First-principles data

Calculations on an O atom (neighbours Ga at 1.80 Å (which has 4 O), Zn at 1.91 Å (4 O), Ga at 1.99 Å (5 O)) in non-crystalline Ga-Zn oxide of metal composition Ga:Zn = 2:1 (defect-free, melt-quenched sample 3, broadened by 1 eV, energy scale aligned to the experimental peak of ZnO) with r2SCAN with half a core hole (remark: such values missed their lab check; a learned potential made the glass) yield an E<sub>onset</sub> (O K-edge, σ = 0.25 Mb) of 532.11 eV, a centroid energy of the O K-edge absorption spectrum between 528 and 548 eV of 539.31 eV, an E<sub>peak</sub> (O K-edge XAS, peak 1 of 3) of 536.9 eV, a hν at the 2nd of 3 O K-edge absorption maxima of 539.4 eV and an O K-edge XANES peak position (peak 3 of 3) of 543.4 eV. Calculations on an O atom (neighbours Zn at 1.98 Å (which has 4 O), Zn at 1.98 Å (4 O), In at 2.18 Å (6 O), In at 2.18 Å (6 O)) in non-crystalline In-Zn oxide of metal composition In:Zn = 1:5 (defect-free, melt-quenched sample 3, broadened by 1 eV, energy scale aligned to the experimental peak of ZnO) with LAK with a full core hole on r2SCAN geometries (remark: not checked against measurements; a learned potential made the glass) yield an O K-edge absorption cross section at the 1st of 3 peaks of 1.28 Mb, a σ<sub>abs</sub> at O K-edge peak 2 of 3 of 0.61 Mb and an O K-edge absorption cross section at the 3rd of 3 peaks of 0.66 Mb. With PBEsol ΔSCF on HSE06 geometries, we obtain for a Si atom (bonded to 4 C at 1.86 to 1.89 Å; 2.5 Å from the defect's centre; 1.4 Å into the 4H-SiC from the interface at the C face (000-1) of 4H-SiC) at a C dangling bond (backed by three Si) with added NH2 (charge 0; 0.6 Å into the amorphous SiO2 from the interface at the C face (000-1) of 4H-SiC) in a stack of SiO2 on the polar faces of 4H-SiC (remark: atoms' shifts narrowly missed their lab check; one small model of the interface; the frozen core made Si's shifts 12% too large in test molecules) a Si 2p binding energy minus its average over interior sites of the 4H-SiC without the defect of -0.19 eV, a Si 2p ΔBE (initial-state part, ref. mean BE inside 4H-SiC without the defect) of -0.29 eV and a screening term in ΔE<sub>B</sub>(Si 2p), with the mean line inside the defect-free 4H-SiC taken as zero of 0.10 eV. With DFT (LDA), we obtain for antipolar orthorhombic (Pbca) HfO2 with Ti on 6.25% of the cation sites (clamped to the polar phase's (001) plane at +1% biaxial strain, in its own lowest orientation, one quasi-random Hf30Ti2O64 cell) (remark: not checked against measurements) a short lattice constant of the pseudocubic cell of 4.894 angstrom, an intermediate pseudocubic lattice parameter of 5.008 angstrom and a pseudocubic long-axis length of 5.222 angstrom. Calculations on decohesion at a (0001) layer of calcium atoms substituting for cobalt in cobalt [P6<sub>3</sub>/mmc] (4.78 Ca atoms/nm² (1 per 4 primitive surface cells), charge-neutral supercell, cleaved between atomic layers 1.98 Å apart) with r2SCAN+rVV10 on rescaled PBEsol geometries (remark: the same calculation in PBEsol missed its lab check) yield a segregation energy per Ca atom from the bulk to the relaxed fracture surface (negative for an embrittler) of -4.23 eV and a relative change in relaxed work of separation with respect to the pure crystal of -63.2 %. With rev-vdW-DF2, we obtain for the N in-diffusion saddle point at the (110)-oriented Nb surface (N areal density 1.6 × 10¹⁴ cm⁻², lowest-energy subsurface site no deeper than 2.15 Å ↔ lowest-energy site at 2.15–4.3 Å depth) a maximum displacement of the host atoms of 0.24 angstrom and a lattice distortion energy of the host of 0.77 eV. With r2SCAN with HSE06 band edges, we obtain for barium on the lanthanum site (Ba<sub>La</sub>) in A-lanthana (remark: r2SCAN misplaces the host's 4f levels; the host's gap may be too narrow; the carriers probably lie mostly on the host's atoms; this method missed its lab check) an E(1-/1+) - E<sub>VBM</sub> of 0.96 eV and an E<sub>CBM</sub> - E(1-/1+) of 4.33 eV. Calculations on an ordered monolayer of the thiol C6HF5S (R-SH → RS* + H*, R = pentafluorophenyl, H* on a surface anion) on bare monoclinic HfO2(001) (3.79 molecules per nm², 2 per cell) with optB88-vdW on rev-vdW-DF2 geometries (remark: not checked against measurements; the surface may rebuild to a lower form) yield a grafting energy per molecule from the vapour onto the ungrafted surface (favourable when negative) of -1.94 eV. Calculations on ZnO in the flat-layer P6_3/mmc-type hexagonal structure (planarity imposed), 25% of cation sites occupied by Cd (wz (0001) in-plane lattice, ε<sub>∥</sub> = +1%, 1 SQS, Zn<sub>36</sub>Cd<sub>12</sub>O<sub>48</sub>) with r2SCAN+rVV10 yield an ECN of Zn of 3.3, an average length of bonds to Zn of 1.919 angstrom, an ECN of Cd of 4.2, an average length of bonds to Cd of 2.165 angstrom, an ECN of O of 3.3 and an average length of bonds to O of 1.960 angstrom. With ωB97M-V//ωB97X-D3(BJ), we obtain for the reaction of Al(C₂H₅)Cl₂ with HCl to form AlCl₃ and C₂H₆ in the gas phase a ratio of the Eckart tunneling-corrected to the uncorrected rate constant for the highest TS at 100 °C of 1.5, a ratio of the Eckart tunneling-corrected to the uncorrected rate constant for the highest TS at 200 °C of 1.3, a ratio of the Eckart tunneling-corrected to the uncorrected rate constant for the highest TS at 300 °C of 1.2 and a ratio of the Eckart tunneling-corrected to the uncorrected rate constant for the highest TS at 400 °C of 1.1. Calculations on interstitial N in Ni2Al3 [P-3m1] (another low site, N next to 4 Al, host Ni displaced off the lattice sites, 1.32 Å from the nearest ideal Ni site) with DFT-r2SCAN yield a minimum N-Al distance of 1.85 angstrom. Calculations on Ni(CH<sub>2</sub>CHCH<sub>2</sub>)<sub>2</sub>(a) → Ni(CH<sub>2</sub>CHCH<sub>2</sub>)(a) + CH<sub>2</sub>CHCH<sub>2</sub>(a) on Si-terminated NiSi<sub>2</sub>(111) with 2.6 adsorbed N(CH<sub>3</sub>)<sub>2</sub> per nm² (lateral cell area: 1.15 nm²) with r2SCAN+rVV10//rev-vdW-DF2 (remark: the same calculation in rev-vdW-DF2 missed its lab check on clean surfaces' barriers) yield a transition-state energy relative to the adsorbed reactant of 0.26 eV, a transition-state energy relative to the gas-phase reactant of -2.10 eV and a ΔE<sub>a</sub>,app (covered − clean), with gas-phase reference states of 0.93 eV. With r2SCAN+rVV10, we obtain for lithium on the magnesium site (Li<sub>Mg</sub>) in ordered Mg<sub>0.5</sub>Zn<sub>0.5</sub>Se [P-4m2] (chemically ordered alloy) a QTAIM charge of the Li atom with the defect in the +1 charge state of 0.87 e and a QTAIM charge of the Li atom with the defect in the -1 charge state of 0.87 e. With PBEsol ΔSCF on r2SCAN+rVV10 geometries, we obtain for a C atom (in C12H10Co2O6; bonded to H, C and 2 Co) of reacted dicobalt hexacarbonyl tert-butylacetylene (rearranged) on bare Al(111) slab (θ = 0.91 nm⁻²) (remark: its lab check passed, but had no case like this; other products may be lower; a charge-transfer final state, so the main line may lie higher) a C 1s core-level binding energy relative to E<sub>F</sub> (calibrated against one experimental peak) of 284.17 eV. Calculations on the reaction Si-O + H2S → Si-SH + H-O of one molecule with one Si-O bond in amorphous SiOC (9 at.% C, no H, modeled as Si<sub>42</sub>C<sub>10</sub>O<sub>64</sub>) (lowest located in a site search for this bond type) with r2SCAN+rVV10 (remark: barely checked against measurements; the glass is a bond-switching model; probably about 0.2 eV too low, to judge by coupled cluster on molecules) yield an energy of the activated complex relative to the free gas and the bare glass of 0.45 eV. With DD-r2SCAN + one-dimensional multiphonon theory with HSE06 coupling, we obtain for a vacancy on the silicon sublattice (V<sub>Si</sub>) in zircon (ZrSiO<sub>4</sub>) (overall spin moment 1 μB when the defect charge is -1, 0 μB when it is -2, metastable arrangement when it is -1) (remark: one charge is never the lowest (negative U); from an extrapolated curve; other routes probably dominate; depends on where the coupling is taken; such values missed their lab check badly, and real capture can be far faster) a σ<sub>p</sub> (direct multiphonon, 300 K, q = -2) of 3.5e-19 cm². Calculations on SiH2OC(CH3)(CHC(CH3)(O)) adsorbed on Ir(100) with rev-vdW-DF2 yield a net Bader charge of the adsorbate of 0.04 e, an adsorption-induced work function change at a coverage of one adsorbate per 1.19 nm² of -0.86 eV and a highest harmonic vibrational frequency of the adsorbate of 3067 cm-1. Calculations on gaseous Ti(HCOO)(CH3)Cl2 with ωB97X-D3(BJ) yield a magnitude of the dipole moment of 2.89 D. With rev-vdW-DF2, we obtain for the reaction Ni(CH2CHCH2)2* → Ni(CH2CHCH2)(CH2CHCH)* + H* on Ni/Si-terminated NiSi(111) precovered with 5.2 Cl per nm² (1.16 nm² cell) (remark: this method missed its lab check on clean surfaces' barriers; the barrier may be too high, as the path starts above the reactants' lowest state; the layer rearranges into a higher form than its reference, and a lower one may exist; the search may have missed a lower arrangement of the layer; it binds differently on the clean surface) a ΔE<sub>a</sub>,app (covered − clean), with gas-phase reference states of 1.53 eV. Calculations on a metal with a share of the trapped electrons at an O vacancy holding one H (charge -1; with two electrons trapped on metals) in a-InGaZnO<sub>4</sub> (cooling rate 270 K/ps) with HSE06 on r2SCAN geometries (remark: such values missed their lab check; a learned potential made the glass; most sites may ionize in a larger cell; some sites include a lasting rearrangement of the glass; most sites are probably less stable than at charge +1) yield a mean absolute ⁷¹Ga quadrupolar coupling constant C_Q over 7 sites where that atom is Ga of 18.3 MHz, a smallest magnitude of the ⁷¹Ga quadrupole coupling constant C_Q over 7 sites where the metal is Ga of 6.6 MHz, a ⁷¹Ga nuclear quadrupole coupling constant C_Q (largest absolute value, 7 sites with Ga in that position) of 25.0 MHz and a standard deviation (1σ) of the magnitude of the ⁷¹Ga quadrupolar coupling constant C_Q over 7 sites where that atom is Ga of 5.8 MHz. With ωB97X-D3(BJ), we obtain for gaseous As(iPr)3⁺ (doublet, cation of: triisopropylarsine) a distance from the arsenic centre to a ligand carbon atom of 1.947 angstrom, a narrowest C–As–C angle of 111 degrees and a θ<sub>max</sub>(C–As–C) of 113 degrees. With DD-PBE0 on HSE06 geometries, we obtain for scandium on the silicon site next to scandium on the silicon site (Sc<sub>Si</sub>–Sc<sub>Si</sub>) in 4H-silicon carbide (4H polytype, charge -1, spin 1/2, on the quasi-cubic site of Si and the quasi-cubic site of Si, about C1 symmetry, nucleus: Sc with 4 C at 2.09 to 2.13 Å, part of the defect, 2.12 Å from the atom with the most spin) (remark: transition-metal guests' couplings missed their lab check) an a<sub>iso</sub>(⁴⁵Sc) of 10.6 MHz and a (A<sub>∥</sub> − a<sub>iso</sub>)/2 for the ⁴⁵Sc nucleus of 13.0 MHz. With r2SCAN-D4//ωB97X-D3(BJ), we obtain for the gas-phase dissociative ionization e⁻ + SeMe(OSiMe3) → SeMe⁺ + OSiMe3 + 2 e⁻ (remark: not checked against measurements) a 0 K thermochemical limit for the reaction of 11.43 eV. Calculations on an additional F atom in a-Ru<sub>50</sub>Ta<sub>50</sub> (1 cell, minimum-energy site, neighbor distances d(Ta) = 2.09, 2.14, 2.19 Å, excl. ZPE) with PBEsol on rescaled r2SCAN geometries (remark: not checked against measurements; a learned potential made the glass) yield an incorporation energy per atom at the most stable site (F<sub>2</sub> gas reference) of -1.68 eV.